Simulation summary

| Crystal | Case | Method | Remark | Result |
|---|---|---|---|---|
| amorphous InGaZnO4 of low density (5.53 g/cm³) | O atom (bonded to 3 In; 3.61 Å from the defect) at interstitial H (charge -1; as a hydroxyl; nearest metals Ga at 2.4 Å, In at 2.6 Å, In at 2.8 Å, Ga at 2.8 Å and In at 2.8 Å) | LAK on r²SCAN geometries | such values missed their lab check; a learned potential made the glass; the structure isn't a minimum in HSE06; metals trap two of the electrons, and in HSE06 such forms are almost never as stable as charge +1; includes a lasting rearrangement of the glass | quadrupole coupling C_Q of ¹⁷O 3.18 MHz |
| amorphous mixed oxide of indium, gallium and zinc in the atomic proportions 4:1:1 | O atom (bonded to 4 In; 3.38 Å from the defect) at interstitial H (charge -1; as H on metal; nearest metals In at 1.8 Å, In at 1.9 Å, Zn at 3.1 Å, In at 3.3 Å and Ga at 3.3 Å) | LAK on r²SCAN geometries | such values missed their lab check; a learned potential made the glass; usually not the lowest form at this charge; the sign means little, as η is near 1 | quadrupole coupling C_Q of ¹⁷O 2.17 MHz |
| amorphous In-Ga-Zn oxide (In:Ga:Zn = 5:1:6) | O atom (bonded to 3 In and 1 Zn; 3.56 Å from the defect) at interstitial H (charge -1; as a hydroxyl; nearest metals In at 2.6 Å, In at 2.7 Å, In at 2.7 Å, Zn at 2.8 Å and Ga at 2.9 Å) | LAK on r²SCAN geometries | such values missed their lab check; a learned potential made the glass; metals trap two of the electrons, and in HSE06 such forms are almost never as stable as charge +1; includes a lasting rearrangement of the glass | quadrupole coupling C_Q of ¹⁷O 1.50 MHz |
| amorphous mixed oxide of indium, gallium and zinc in the atomic proportions 2:1:1 | O atom (bonded to 2 In, 1 Ga and 1 Zn; 3.57 Å from the defect) at an O vacancy holding two H (charge 0; as two H on metals; the missing O was bonded to 1 In, 1 Ga and 2 Zn; nearest metals In at 1.9 Å, Ga at 2.0 Å, Zn at 2.1 Å, Zn at 2.2 Å and Zn at 3.6 Å) | r2SCAN meta-GGA | such values missed their lab check; a learned potential made the glass; the sign means little, as η is near 1 | quadrupole coupling C_Q of ¹⁷O 0.44 MHz; field-gradient asymmetry η 0.96 |
| amorphous Ga-Zn oxide (Ga:Zn = 1:1) | O atom (bonded to 1 Ga and 2 Zn; 3.81 Å from the defect) at interstitial H (charge -1; as a hydroxyl; nearest metals Ga at 2.5 Å, Ga at 2.5 Å, Zn at 2.5 Å, Zn at 2.6 Å and Zn at 2.8 Å) | HSE06 on r²SCAN geometries | such values missed their lab check; a learned potential made the glass; metals trap two of the electrons, and in HSE06 such forms are almost never as stable as charge +1; the sign means little, as η is near 1 | quadrupole coupling C_Q of ¹⁷O 4.75 MHz |
| amorphous mixed oxide of indium, gallium and zinc in the atomic proportions 4:2:3 | O atom (bonded to 3 In and 1 Zn; 3.80 Å from the defect) at interstitial H (charge -1; as H on metal; nearest metals Ga at 1.8 Å, In at 1.8 Å, Zn at 2.5 Å, In at 2.8 Å and Ga at 2.8 Å) | LAK on r²SCAN geometries | such values missed their lab check; a learned potential made the glass; usually not the lowest form at this charge | quadrupole coupling C_Q of ¹⁷O 2.85 MHz |
| amorphous In2O3 | O atom (bonded to 3 In; 3.41 Å from the defect) at interstitial H (charge -1; as a hydroxyl; nearest metals In at 2.2 Å, In at 2.4 Å, In at 2.5 Å, In at 3.0 Å and In at 3.4 Å) | r2SCAN meta-GGA | such values missed their lab check; a learned potential made the glass; it may ionize in a larger cell; metals trap two of the electrons, and in HSE06 such forms are almost never as stable as charge +1 | quadrupole coupling C_Q of ¹⁷O 5.24 MHz; field-gradient asymmetry η 0.62 |
| amorphous mixed oxide of indium, gallium and zinc in the atomic proportions 3:1:2 | O atom (bonded to 2 In, 1 Ga and 1 Zn; to 1 In, 1 Ga and 1 Zn without the defect; 3.13 Å from the defect) at an O vacancy (charge +2; the missing O was bonded to 4 In; nearest metals In at 2.0 Å, In at 2.3 Å, In at 2.4 Å, In at 2.4 Å and Ga at 3.3 Å) | HSE06 on r²SCAN geometries | such values missed their lab check; a learned potential made the glass; includes a lasting rearrangement of the glass; the sign means little, as η is near 1 | quadrupole coupling C_Q of ¹⁷O 2.49 MHz |
| amorphous In-Ga oxide (In:Ga = 3:1) | O atom (bonded to 3 In; 3.62 Å from the defect) at interstitial H (charge +1; as a hydroxyl; nearest metals In at 2.8 Å, Ga at 2.9 Å, In at 2.9 Å, In at 3.1 Å and In at 3.1 Å) | LAK on r²SCAN geometries | such values missed their lab check; a learned potential made the glass; includes a lasting rearrangement of the glass | quadrupole coupling C_Q of ¹⁷O 4.45 MHz |
| amorphous In-Zn oxide (In:Zn = 1:2) | O atom (bonded to 4 Zn at 1.96 to 2.05 Å), defect-free, quenched sample 1 | r²SCAN with semicore states | such values missed their lab check; a learned potential made the glass | quadrupole coupling C_Q of ¹⁷O 1.93 MHz |
| amorphous mixed oxide of indium, gallium and zinc in the atomic proportions 1:1:2 | O atom (bonded to 2 In and 2 Zn at 2.02 to 2.21 Å), melt-quench model no. 6, without defects | r²SCAN with semicore states | such values missed their lab check; a learned potential made the glass | quadrupole coupling C_Q of ¹⁷O -3.48 MHz |
| amorphous mixed oxide of indium, gallium and zinc in the atomic proportions 5:1:3 | O atom (bonded to 2 In and 2 Zn; 3.92 Å from the defect) at interstitial H (charge +1; as a hydroxyl; nearest metals In at 2.5 Å, In at 2.6 Å, In at 2.7 Å, In at 2.7 Å and In at 3.0 Å) | HSE06 on r²SCAN geometries | such values missed their lab check; a learned potential made the glass | quadrupole coupling C_Q of ¹⁷O -1.47 MHz |
| amorphous mixed oxide of indium, gallium and zinc in the atomic proportions 3:1:1 | O atom (bonded to 2 In, 1 Ga and 1 Zn; 3.86 Å from the defect) at an O vacancy (charge 0; the missing O was bonded to 3 In; nearest metals In at 1.9 Å, In at 1.9 Å, In at 2.0 Å, Ga at 3.5 Å and In at 3.8 Å) | r2SCAN meta-GGA | such values missed their lab check; a learned potential made the glass | quadrupole coupling C_Q of ¹⁷O 2.95 MHz; field-gradient asymmetry η 0.51 |
| amorphous mixed oxide of indium, gallium and zinc in the atomic proportions 2:2:1 | O atom (bonded to 1 In and 2 Ga; 1.72 Å from the defect) at interstitial H (charge +1; as a hydroxyl; nearest metals Ga at 2.4 Å, In at 2.5 Å, Ga at 2.7 Å, Ga at 2.8 Å and In at 3.2 Å) | HSE06 on r²SCAN geometries | such values missed their lab check; a learned potential made the glass | quadrupole coupling C_Q of ¹⁷O 3.84 MHz |